Calculated properties

formula; symmetry; system; method; remark; result
Fdd2 PtF4(010) on I4/mmm Sr3Ti2O7(001); -; -; r²SCAN+rVV10 with HSE06 band edges; -; "ΔEv (PtF4 relative to Sr3Ti2O7) -1.38 eV; ΔEc (PtF4 relative to Sr3Ti2O7) -1.53 eV"
P43212 Cu2S (100)/Pm-3m Rb3AuO (110) stack; -; -; r²SCAN+rVV10; -; "interfacial work of separation 1.04 J m⁻²; shortest interfacial contact distance 1.86 Å; interface dipole (ID) 3.42 eV"
ZrN on Ga2AsSb(001); -; -; DFT-r2SCAN; -; γ_int 1.28 J m⁻²
Ca6N3ClF2; P-3m1; (01-13) surface; DFT-r2SCAN; -; surface energy γ 0.74 J m⁻²
P6/mmm ZrB2 (0001)/R-3m GaGeTe (0001) stack; -; -; r²SCAN+rVV10; -; "shortest interfacial contact distance 2.80 Å; interface dipole (ID) 0.390 eV"
single-layer MoSSe (S side down) supported on TaS2; -; -; r²SCAN+rVV10 with HSE06 band edges; this method failed a lab check: a barrier's change between two contacts, against spectra; "electron injection barrier 1.51 eV; hole injection barrier 0.433 eV"
P63/mmc Ti3SiC2 (0001) on top of P21/c La2SiO5 (010); -; -; r²SCAN+rVV10 with HSE06 band edges; this method failed a lab check: a barrier's change between two metals on one substrate; "electron injection barrier 1.19 eV; hole injection barrier 5.05 eV"
Pnma NiSi (001)/4H SiC (11-20) stack; -; -; r²SCAN+rVV10; -; "shortest interfacial contact distance 1.82 Å; interface dipole (ID) -0.423 eV"
BaO-ended cubic perovskite-structured BaZrO3 (001)–Ag (001) interface; -; -; r²SCAN+rVV10; -; interfacial distance 2.70 Å
chalcopyrite GaAlAs2; I-42d; -; r²SCAN+rVV10; -; "calculated density 4.52 g/cm^3; energy above the lowest-energy combination of other phases 4 meV per atom; E_coh per atom 3.74 eV atom⁻¹"
P41212 TeO2 (110) on top of Pm-3m Ca3BiN (110); -; -; r²SCAN+rVV10 with HSE06 band edges; -; "ΔEv (TeO2 relative to Ca3BiN) -2.36 eV; ΔEc (TeO2 relative to Ca3BiN) 1.06 eV"
R-3m CuAlO2 (01-12) on top of P-4m2 InGaSb2 (100) [zincblende (110)]; -; -; r²SCAN+rVV10 with HSE06 band edges; -; "ΔEv (CuAlO2 relative to InGaSb2) -1.64 eV; ΔEc (CuAlO2 relative to InGaSb2) 1.74 eV"
R-3m B6As(10-11) on P-4m2 CdZnTe2(112) [zincblende (110)]; -; -; r²SCAN+rVV10 with HSE06 band edges; -; "ΔEv (B6As relative to CdZnTe2) -0.621 eV; ΔEc (B6As relative to CdZnTe2) 1.24 eV"
Mg on BAs(001); -; -; r²SCAN with HSE06 band edges; "this method failed a lab check: a barrier's change between two contacts on one III–V crystal; this method failed a lab check: a barrier's change between two nitrides or other such compounds on Si or Ge"; "electron injection barrier 1.43 eV; hole injection barrier 0.333 eV"
Fm-3m Ni (110)/F-43m CdS (110) stack; -; -; r²SCAN+rVV10; this method failed a lab check: work of separation; interfacial work of separation 2.06 J m⁻²
Ba on amorphous Al2O3; -; -; DFT-r2SCAN; a learned potential made the glass; electrode work function (WF) after interface cleavage 2.33 eV